[DFT-r2SCAN] (121) orthorhombic Ag4 Ga4 Sr3 surface [Immm]: surface formation energy = 0.7 J m⁻²
[DFT-r2SCAN] (001) tetragonal Mn3 Pd12 Ta1 surface [I4/mmm]: surface formation energy = 1.5 J m⁻²
[DFT-PBEsol] Ti2AlC MAX phase [P63/mmc], (10-11) surface: surface formation energy = 2.4 J m⁻²
[DFT-r2SCAN] (10-2) monoclinic Hf1 In2 S3 surface [P2_1/m]: surface formation energy = 0.1 J m⁻²
[DFT-r2SCAN] (211) tetragonal Be2 Tl1 Zr2 surface [P4/mbm]: surface formation energy = 2.0 J m⁻²
[r²SCAN+rVV10] (100) orthorhombic Ga2 Sb1 Sc5 surface [Cmcm]: surface formation energy = 1.4 J m⁻²
[r²SCAN+rVV10] (103) tetragonal Bi2 O2 Te1 surface [I4/mmm]: surface formation energy = 0.6 J m⁻²
[r²SCAN+rVV10] SbTe5 [P2/m], (10-2) surface (remark: perhaps lowered by a distortion): surface formation energy = 0.3 J m⁻²
[DFT-r2SCAN] (102) tetragonal Ag2 Ga1 In1 S4 surface [I-4]: surface formation energy = 0.5 J m⁻²
[r²SCAN+rVV10] Th2PtAs2 [P63/mmc], (10-10) surface: surface formation energy = 1.6 J m⁻²
[DFT-r2SCAN] (100) orthorhombic Ca1 S4 Sc2 surface [Pnma]: surface formation energy = 0.6 J m⁻²
[DFT-r2SCAN] HoPdZn [P-62m], (11-21) surface: surface formation energy = 1.2 J m⁻²
[DFT-r2SCAN] (10-10) hexagonal Fe1 La3 Mn1 S7 surface [P6_3]: surface formation energy = 0.8 J m⁻²
[r²SCAN+D4] (0001) trigonal Hg1 P2 surface [P-3m1]: surface formation energy = 0.2 J m⁻²
[DFT-r2SCAN] (310) tetragonal B2 Ta3 surface [P4/mbm]: surface formation energy = 3.7 J m⁻²
[DFT-r2SCAN] (01-11) trigonal Mo3 Nb4 W2 surface [P-3m1]: surface formation energy = 3.1 J m⁻²